{"compound": "tetragonal Ni-Co-Pd compound Ni2CoPd", "space_group": "P4/mmm", "method": "EAM (force field)", "remark": "without LO-TO splitting", "highest zone-center phonon [cm⁻¹]": 288}
{"compound": "orthorhombic In2Ga2SeTe3", "space_group": "Fmm2", "method": "BLYP", "remark": "doubtful: it includes the strain energy of another functional's geometry", "formation energy [eV per atom]": -0.36}